Q: What does r2SCAN+D3(BJ) give for ordered W0.5Mo0.5S1.5Se0.5 [Cm]?
A: The shortest distance from Mo to its first shell of neighbours is 2.402 Å and the longest distance from Mo to its first shell of neighbours is 2.528 Å.

Task: estimate the DFT (PBEsol) result for WMoSi4 [C2/m].
Answer: shortest distance from Mo to its first shell of neighbours 2.603 Å and longest distance from Mo to its first shell of neighbours 2.619 Å